First-principles data

AgNi$_2$Pd$_2$Sn in Imm2 / PET-OMat-S (machine-learned potential) / ΔE$_f$: -0.04 eV atom⁻¹
CoNiPd$_2$ in R3m / PET-OMat-S (machine-learned potential) / ΔE$_f$: 0.07 eV atom⁻¹
ordered Hg$_{0.4}$Zn$_{0.6}$Te in R3m / DFT-PBEsol / ΔE$_f$: -0.28 eV atom⁻¹
IrLaZn in P$\bar{6}$m2 / GAM (remark: doubtful: it relaxed to a cell whose proportions differ from the given one's by over 8%) / ΔE$_f$: -0.22 eV atom⁻¹
VFe2Pt3 in P4/mmm / DFT (r2SCAN) / ΔE$_f$: -0.43 eV atom⁻¹
ordered Ga$_{0.875}$Al$_{0.125}$P$_{0.25}$Sb$_{0.75}$ in R3m / DFT (r2SCAN) / ΔE$_f$: -0.25 eV atom⁻¹
AgCoCu$_5$ in R3m / MACE-MPA-0 (machine-learned potential) / ΔE$_f$: 0.13 eV atom⁻¹
Hf$_3$MnN in Cmcm / BEEF-vdW (remark: doubtful: it includes the strain energy of another functional's geometry) / ΔE$_f$: -0.77 eV atom⁻¹
Ca$_2$MgPd$_2$ in Immm / SevenNet-0 (machine-learned potential) / ΔE$_f$: -0.68 eV atom⁻¹
Cd$_3$S$_3$Se$_2$TeZn$_3$ in Cm / hybrid DFT (HSE06) / ΔE$_f$: -0.78 eV atom⁻¹
AgBaAsTe3 in P2_1/m / r2SCAN+SOC (remark: doubtful: it includes the strain energy of another functional's geometry) / ΔE$_f$: -0.68 eV atom⁻¹
ordered Ba$_{0.5}$Sr$_{0.5}$RuTeO$_6$ in C2 / hybrid DFT (HSE06) / ΔE$_f$: -1.59 eV atom⁻¹
V6CrGa in Pm-3 / hybrid DFT (HSE06) / ΔE$_f$: -0.01 eV atom⁻¹
Mg6SeS5 in Pm / r2SCAN+rVV10 (remark: doubtful: it includes the strain energy of another functional's geometry) / ΔE$_f$: -1.65 eV atom⁻¹
YScTa2O8 in P2 / DFT-PBEsol / ΔE$_f$: -3.31 eV atom⁻¹
Mg3Pb4Se7 in C2/m / PET-OMAD-S (machine-learned potential) / ΔE$_f$: -0.79 eV atom⁻¹